Simulation summary

compound, symmetry, case, theory, result
Zn4P6N12Te, I-43m, "(211) surface, ending in half a plane of N over N, from the bulk band edges", DFT-HSE06, EA 1.49 eV
MgCuP, "Pnma, No. 62", phosphorus vacancy (V(P)), DD-RSH-CAM, (0/+) defect level above the top of the valence band 0.50 eV; (0/+) defect level below the bottom of the conduction band 0.00 eV
InAl3As4, "P-43m, No. 215", "arsenic-site oxygen (O(As)), under the most favorable growth conditions for the defect", r2SCAN with HSE06 band edges, formation energy with the Fermi level at midgap 2.93 eV
Si, -, boron–indium defect pair (B(Si)–In(Si)), DFT-HSE06, "E_b (energy released on pairing) for p-type limit, E_F = E_v 0.47 eV; E_b (energy released on pairing) for E_F = E_v + E_g/2 -0.19 eV; E_b (energy released on pairing) for n-type limit, E_F = E_c -0.22 eV; E_b (energy released on pairing) for neutral defects 0.47 eV"